Calculated properties

compound  symmetry  case  method  result
Magnéli phase Ti5O9  -  cobalt substitutional on titanium (site 5 of 6), 1-in-10 replacement  WC  density of electronic states g(E) within roughly 0.4 eV on either side of the Fermi level 0.397 states/eV per atom; spin polarization near the Fermi level -18.96 %; total spin moment ms of the cell 2.737 Bohr magnetons; largest local magnetic moment (spin contribution) 2.146 Bohr magnetons
ScHfGa6  P4/mmm  neutral gallium-site vacancy (next to 8 Ga and 4 Hf), periodic cell with 32 atoms  r²SCAN  density of electronic states g(E) within roughly 0.4 eV on either side of the Fermi level 0.313 states/eV per atom
TiTa5Al2C4  P3m1  -  PBEsol  density of electronic states g(E) within roughly 0.4 eV on either side of the Fermi level 0.288 states/eV per atom
YHf11In16  Cmmm  -  r²SCAN+SOC  density of electronic states g(E) within roughly 0.4 eV on either side of the Fermi level 0.605 states/eV per atom